We ran r2SCAN+SOC on a trigonal Y2C(11-20) slab (P-3m1) (5.3 Å thick) and found that its theoretical energy band gap is 0.00 eV. As measured, bulk Y2C (R-3m) has a band gap of 0 eV (metallic, no gap).

When tetragonal Ir2NiO6 (P42/mnm) is calculated with optB88-vdW, the magnetization M is 0.14 μ_B/atom.

We ran r²SCAN on ZrNbO4 (I41md) and found that its average volume per atom is 12.4 A^3/atom.

We ran HSE on a (001) film of PdAu2Cu2Zn2 (about 12 Å thick (on the ordered crystal's own axes), with Cd for the outermost Au) and found that its theoretical energy band gap is 0.00 eV.

When monoclinic La6PAs5 (C2/m) is calculated with r²SCAN, the minimum interatomic distance is 3.061 Å.

We ran GGA-PBEsol on As substituting for Sb (next to 3 Ga and 1 In) in InGa3PSb3 (P1) (1 in 12) and found that its energy of substitution is -0.42 eV.

We ran HSE on the (001) surface of Au4Al (P213) (10.4 Å film) and found that its density of states within about 0.2 eV of the Fermi energy is 0.239 states/eV per atom.

When the point defect Sn_Bi in rhombohedral Rb2KAu3Bi2 (R-3m) (on 1 of 8 sublattice sites) is calculated with PET-OMat-S (machine-learned potential), the energy of substitution is 0.19 eV.

We ran HSE03+SOC on the (110) surface of MgPd2Sb (Fm-3m) (9.1 Å film) and found that its workfunction is 4.31 eV.

We ran r²SCAN on a rhombohedral Ba8Sr6Ir(11-20) slab (R-3) (11.4 Å thick) and found that its workfunction is 2.42 eV.

When the point defect V_Zr⁰ (next to 3 C) in trigonal Zr3InCN (P-3m1) (periodic cell with 36 atoms) is calculated with r2SCAN+D3(BJ)-ATM, the density of states within about 0.4 eV of the Fermi energy is 0.417 states/eV per atom.

When orthorhombic Sr4RuGaO8 (Cmmm) is calculated with GGA-PBEsol (remark: not the ground state), the shear modulus (VRH average) is 68.65 GPa, the aggregate Young's modulus Y (VRH) is 174.8 GPa, the largest atomic spin magnetic moment is 1.577 μ_B and the VRH Poisson's ratio is 0.273.